With rev-vdW-DF2, we obtain for SiMe3F adsorbed on bare cubic TaN(100), distorted (intact molecule, surface coverage 0.65 nm^-2) (remark: the thin slab distorts; the surface is metastable, as it has a lower form; at best metastable, as a reacted form is lower in r2SCAN+rVV10) a shortest bond from adsorbate F to surface Ta of 2.30 Å.